Calculated properties

Task: estimate the PBEsol ΔSCF on r2SCAN+rVV10 geometries result for an O atom (in C6H20HfN3O3Sn; bonded to H, Sn and Hf) of the adsorbed product of the step Sn-O-H* + Hf(NMe2)4 → Sn-O-Hf(NMe2)3* + HNMe2 (earlier: SnCl4 binds at O-H and loses Cl as HCl, then H2O replaces the grafted group's Cl with OH, releasing HCl (three times)) on OH-terminated α-cristobalite SiO2(101) bearing 4.9 single Si–OH groups per square nanometer (coverage 0.61 per nm²) (remark: its lab check passed, but had no case like this; the product may have lower forms).
Answer: BE(O 1s) relative to E_vac of the surface prior to adsorption (single-line experimental calibration) 537.69 eV and O 1s relative binding energy (substrate line set to zero) -0.26 eV